Simulation summary

HSE06 (relaxed in HSE06) predicts that self-trapped holes (a peroxide at charge +2) in amorphous Ga-Zn oxide (Ga:Zn = 2:1) (no more than a few Å from an O site at the VB top that originally had one Ga–O bond of 1.82 Å and Zn–O bonds of 1.85 and 1.91 Å, Fermi level at E_c, defect-free film taken as zero) (remark: a learned potential made the glass; not checked against measurements, and a related check on crystals missed; one site in one model) has an energy of formation for charge state +2 of 4.75 eV.
HSE06 ΔSCF on r²SCAN+rVV10 geometries predicts that a C atom (bonded to 3 H and N; one of 2 alike) of intact adsorbed HNMe2 on a-SiO2 (4.1 F/nm²) (adsorption density 0.69 nm⁻²) (remark: its lab check passed, but had no case like this; one small patch, and a learned potential made the glass; the surface is metastable, as it has a lower form) has a C 1s BE (vs. E_vac of the adsorbate-free surface, one-point calibration to experiment) of 292.38 eV.
DFT-HSE06 predicts that Sn-site Nb neighboring a Sn vacancy in rutile tin dioxide (lowest-energy configuration for each charge state) (remark: not checked against measurements) has a minimum principal component of the elastic dipole tensor, charge state -3, Fermi level at the valence band maximum (positive for expansion) of 5.4 eV, a middle principal elastic dipole moment at charge -3, Fermi level at VBM (sign convention: positive expands the crystal) of 10.9 eV and a highest elastic dipole principal value for the defect with charge -3, Fermi level at the top of the valence band (expansion positive) of 11.9 eV.
DD-PBE0 predicts that the Cl_O defect in a-In-Zn-O (In/Zn = 1/3) (O site with nearest neighbors before doping at 1.97, 1.99, 2.06 Å (Zn) and 2.22 Å (In), E_C − E_F = 0, energies referred to ½Cl2 and ½O2) (remark: a learned potential made the glass; not checked against measurements; one site in one model) has an energy of formation for charge state +1 of 1.40 eV.
DFT-r2SCAN predicts that a Ga atom (bonded to 5 O; 3.94 Å from the defect) at interstitial H (charge -1; as H on metal; nearest metals In at 1.8 Å, Ga at 1.9 Å, Ga at 2.3 Å, In at 2.6 Å and Ga at 3.7 Å) in amorphous In-Ga-Zn-O (In:Ga:Zn = 3:2:1) (remark: such values missed their lab check; a learned potential made the glass; usually not the lowest form at this charge; includes a lasting rearrangement of the glass; the sign means little, as η is near 1) has a C_Q (e²qQ/h) of ⁷¹Ga of -10.7 MHz and an asymmetry parameter of the nuclear quadrupole interaction of 0.97.
r²SCAN+rVV10 gives the etch step (*Si)3Si(OH) + H2O(g) + H2O(g) → (*Si)2Si(OH)2 + *SiH + H2O(g) (H2O breaking the Si-Si back bond, with a second H2O as the proton's relay) on silicon (111) with a full monolayer of OH, one on each top-layer atom (1.15 nm² supercell) (remark: this method missed its lab check on barriers; a barrierless path may exist; a higher saddle may lie on the way; the saddle covers only a later part of the step) an E(TS) − E(adsorbed reactants) of 2.41 eV and an energy of the transition state with respect to the infinitely separated reactants of 0.66 eV.
DD-PBE0 on HSE06 geometries predicts that Pt on Ga's site in zinc-blende GaAs (F-43m) (charge -2, spin 1/2, about Cs symmetry, nucleus: Ga with 4 As at 2.44 to 2.48 Å, 4.02 Å from the atom with the most spin, mean of 2 alike) (remark: the isotropic part lacks core polarization) has a Fermi contact term for ⁶⁹Ga of 45.7 MHz and a dipolar hyperfine coupling T(⁶⁹Ga) (A∥ = A_iso + 2T) of 3.34 MHz.
r²SCAN+rVV10 predicts that a short-circuited RhAl(001)/Al0.67Sc0.33N(0001)/RhAl(001) capacitor with a wurtzite film and Rh-terminated electrodes (8 cation planes thick, ordered alloy with zigzag chains of the rarer cation, CsCl-type RhAl strained to fit the film, abrupt single-domain model, polarized from bottom to top, with one N moved from the film's outermost layer into the electrode at the top interface, one per 83 Å², neutral cell, planes counted from the interface that the polarization points away from) (remark: not checked against measurements; the electrode is strained by up to 5.3%) has an average Bader charge of the cations in cation plane 1 of 2.21 e, an average Bader charge of the cations in cation plane 2 of 2.22 e, an average Bader charge of the cations in cation plane 3 of 2.23 e, an average Bader charge of the cations in cation plane 4 of 2.23 e, an average Bader charge of the cations in cation plane 5 of 2.23 e and an average Bader charge of the cations in cation plane 6 of 2.22 e.
r²SCAN with a full core hole gives an O atom (neighbours Zn at 1.88 Å (which has 4 O), Ga at 1.88 Å (4 O), Ga at 1.90 Å (5 O); 2.03 Å from the defect) at an O vacancy (charge +2; the missing O was bonded to 1 In, 2 Ga and 1 Zn; nearest metals Ga at 1.9 Å, Zn at 2.2 Å, In at 2.3 Å, Ga at 2.4 Å and Ga at 3.5 Å) in amorphous In-Ga-Zn-O (In:Ga:Zn = 1:4:1) (remark: such values missed their lab check; a learned potential made the glass; includes a lasting rearrangement of the glass) a shift in the O K-edge absorption threshold with respect to the same atom without the defect of -0.32 eV and a shift in the center of gravity of the O K-edge absorption relative to the same atom without the defect of 0.11 eV.
ωB97X-D3(BJ) predicts that the gas-phase proton-transfer reaction RuF5 + HCOOH → Ru(HCOO)F4 + HF has a length of the reacting Ru–F bond in the first reactant of 1.83 Å, a Ru–F Mayer bond order in the first reactant (reacting bond) of 0.89, a Hirshfeld charge of Ru in the first reactant of 1.02 e, a R_H–O (reacting bond in reactant 2) of 0.97 Å and a BO_Mayer(H–O) of the reacting bond in reactant 2 of 0.95.
ωB97X-D3(BJ) predicts that the vapor-phase ligand metathesis of WH3(O)F with SiH4 giving WH4(O) and SiH3F has a r_W–H (new bond in product 1) of 1.78 Å, a Mayer bond index for the W-H bond formed in the first product of 0.95, a Hirshfeld charge of W in the first product of 0.59 e, a new Si–F bond length in the second product of 1.61 Å, a MBO(Si–F) for the new bond in the second product of 1.06 and a charge on the silicon centre in the second product by Hirshfeld partitioning of 0.43 e.
ωB97M-V/SMD//B3LYP-D4 with 12 explicit outer waters predicts that aqueous [Cr(NH3)(H2O)5]³⁺ + e⁻ → [Cr(NH3)(H2O)5]²⁺ (remark: the method's mean absolute error on like measurements is 0.19 V) has a standard half-cell reduction potential versus SHE of -0.49 V.